DFT results

tetragonal ThMn<sub>2</sub>Ge<sub>2</sub> (space group I4/mmm, no. 139) by r²SCAN => maximum local magnetic moment 3.61 Bohr magnetons, μ_0M_s 0.00 T, magnitude of the spin polarisation of the Fermi-level density of states 0.00 %, energy change from FM to the most stable non-FM ordering -134 meV per magnetic atom [lab value: ThMn2Ge2 (phase not stated): ordered moment = 1.8 μB (for Mn, 80 K, approximate, common to the compound series, neutron diffraction)]
BaCo2Sb2O8 (space group R-3) by r²SCAN+U => maximum local magnetic moment 2.62 Bohr magnetons, μ_0M_s 0.00 T, energy change from FM to the most stable non-FM ordering -1 meV per magnetic atom
rhombohedral Fe<sub>3</sub>Co<sub>2</sub>Ir<sub>3</sub> (space group R-3m, no. 166) by r²SCAN => maximum local magnetic moment 3.30 Bohr magnetons, μ_0M_s 1.85 T, magnitude of the spin polarisation of the Fermi-level density of states 69 %, energy change from FM to the most stable non-FM ordering 76 meV per magnetic atom
rhombohedral CoFe<sub>2</sub>TcO<sub>6</sub> (space group R3, no. 146) by r²SCAN+U => maximum local magnetic moment 3.88 Bohr magnetons, μ_0M_s 0.45 T, energy change from FM to the most stable non-FM ordering -205 meV per magnetic atom
trigonal Mg<sub>17</sub>CoO<sub>18</sub> (space group P-3m1, no. 164) by r²SCAN+U (remark: the magnetic order is undecided) => maximum local magnetic moment 2.62 Bohr magnetons, μ_0M_s 0.10 T, energy change from FM to the most stable non-FM ordering 0.0 meV per magnetic atom
Gd2CoOsB4 (space group P21/m) by r²SCAN => maximum local magnetic moment 7.02 Bohr magnetons, μ_0M_s 1.55 T, magnitude of the spin polarisation of the Fermi-level density of states 46 %, energy change from FM to the most stable non-FM ordering -26 meV per magnetic atom
hexagonal Ba<sub>3</sub>VTe<sub>5</sub> (space group P6<sub>3</sub>/mcm, no. 193) by r²SCAN (remark: the magnetic order is undecided) => maximum local magnetic moment 2.28 Bohr magnetons, μ_0M_s 0.09 T, magnitude of the spin polarisation of the Fermi-level density of states 56 %, energy change from FM to the most stable non-FM ordering 2 meV per magnetic atom
Mg15CoO16 (space group P4/mmm) by r²SCAN+U => maximum local magnetic moment 2.59 Bohr magnetons, energy change from FM to the most stable non-FM ordering -34 meV per magnetic atom
hexagonal niobium(IV) telluride (space group P6<sub>3</sub>/mmc, no. 194) by r²SCAN+D4 (remark: the magnetic order is undecided) => maximum local magnetic moment 0.63 Bohr magnetons, μ_0M_s 0.00 T, magnitude of the spin polarisation of the Fermi-level density of states 0.00 %, energy change from FM to the most stable non-FM ordering -1 meV per magnetic atom
monoclinic Ag<sub>4</sub>Mn<sub>3</sub>PdO<sub>6</sub> (space group C2/m, no. 12) by r²SCAN => maximum local magnetic moment 3.07 Bohr magnetons, μ_0M_s 0.00 T, magnitude of the spin polarisation of the Fermi-level density of states 0.00 %, energy change from FM to the most stable non-FM ordering -36 meV per magnetic atom
Fe5Ga10Ge (space group P2/m) by r²SCAN => maximum local magnetic moment 3.00 Bohr magnetons, μ_0M_s 0.00 T, energy change from FM to the most stable non-FM ordering -20.1 meV per magnetic atom
tetragonal CrMnSi<sub>4</sub> (space group P4/mmm, no. 123) by r²SCAN => maximum local magnetic moment 1.22 Bohr magnetons, μ_0M_s 0.16 T, magnitude of the spin polarisation of the Fermi-level density of states 69 %, energy change from FM to the most stable non-FM ordering 7 meV per magnetic atom